Computed values

compound; space group; case; theory; remark; result
triniobium aluminide; No. 223; freestanding 0.63-nm-diameter nanowire oriented along the [111] direction, 16 atoms per repeat, as Al4Nb12; r2SCAN; "this method missed its lab check on elements' work functions; partly reconstructed from the ideal cut; magnetic here, unlike the bulk, perhaps spuriously; counted from a Fermi level inside its gap"; work function 3.57 eV
clean Ru(10-10) surface after uptake of 17.4 Cl atoms/nm²; -; 0.92 nm² cell; r2SCAN+rVV10; "a rebuilt layer, which a real surface needn't reach; its electronic state is in doubt; r2SCAN+rVV10's magnetism here may be an artefact; this method missed its lab check on level shifts"; "work function 6.51 eV; change in work function from the unmodified surface 1.65 eV"
zirconium disilicide; No. 63; substrate-free layer, 1.91 nm thick, parallel to the (110) plane, 32 atomic layers, both faces Si-terminated and cut 0.37 Å above the next Si layer; PBEsol on rescaled r2SCAN geometries; this method missed its lab check on elements' work functions; work function 4.93 eV
OsAl; Pm-3m; free-standing 1.17 nm diameter [100] nanowire, 24 atoms per repeat, as Al12Os12; PBEsol on rescaled r2SCAN geometries; this method missed its lab check on elements' work functions; work function 4.85 eV
molybdenum phosphide; No. 187; substrate-free layer, 0.65 nm thick, parallel to the (11-20) plane, 4 atomic layers, with 5.6 O atoms/nm² adsorbed in an ordered layer on the top face; PBEsol on rescaled r2SCAN geometries; this method missed its lab check on elements' work functions; work function (mean of the top and bottom faces) 5.32 eV
Al3Ir; No. 194; substrate-free layer, 0.21 nm thick, parallel to the (11-20) plane, 1 atomic layer; RPBE on rescaled r2SCAN geometries; "this method missed its lab check on elements' work functions; partly reconstructed from the ideal cut"; work function 4.57 eV
an adlayer of chd on Al/Ru-terminated RuAl(110); -; 1.77 nm² cell, chd: 1,3-cyclohexadiene; rev-vdW-DF2; lies above a mixture of thinner and denser layers in rev-vdW-DF2; "work function (2.8 per nm²) 3.63 eV; mean Bader charge per adsorbate (2.8 per nm²) -0.57 e"
SiF overlayer on Ir(100); -; 1.19 nm² cell; rev-vdW-DF2; -; "work function (0.8 per nm²) 5.98 eV; mean Bader charge per adsorbate (0.8 per nm²) 0.77 e; work function (5.0 per nm²) 6.48 eV; mean Bader charge per adsorbate (5.0 per nm²) 0.86 e; work function (7.6 per nm²) 6.59 eV; mean Bader charge per adsorbate (7.6 per nm²) 0.96 e"
Os2Al3; I4/mmm; free-standing 1.06 nm diameter [100] nanowire, 20 atoms per repeat, as Al12Os8; PBEsol on rescaled r2SCAN geometries; this method missed its lab check on elements' work functions; work function 4.31 eV
N(CH3)2 adsorbates on η2-CuAl(001) with Al/Cu termination, b < c < a axis convention; -; 1.23 nm² cell; rev-vdW-DF2; "the surface itself rearranges; may be far too high, as forms that rebuild the surface were set aside"; "work function (6.5 per nm²) 3.76 eV; mean Bader charge per adsorbate (6.5 per nm²) -0.77 e"
ScAl; No. 221; freestanding 1-nm-diameter nanowire oriented along the [111] direction, 24 atoms per repeat, as Al12Sc12; r2SCAN; "this method missed its lab check on elements' work functions; partly reconstructed from the ideal cut; magnetic here, unlike the bulk, perhaps spuriously; counted from a Fermi level inside its gap"; work function 3.52 eV
(010)-oriented NiSi (Pnma axes, b shortest) with 28.3 oxygen atoms per square nanometer adsorbed on its previously bare surface; -; 1.13 nm² cell; r2SCAN+rVV10; "a rebuilt layer, which a real surface needn't reach; r2SCAN+rVV10's magnetism here may be an artefact; the starting surface has a lower form"; "work function 4.64 eV; change in work function from the unmodified surface -0.14 eV"